Simulation summary

[r2SCAN+rVV10] MgPb3S3Se (No. 8), (010) slab, 4.1 Å thick: surface energy γ = 0.35 J m-2
[WC] Ti3Ru3Ni2Al2 (No. 38), (010) slab, 8.3 Å thick (remark: doubtful: it includes the strain energy of another functional's geometry): surface energy γ = 2.48 J m-2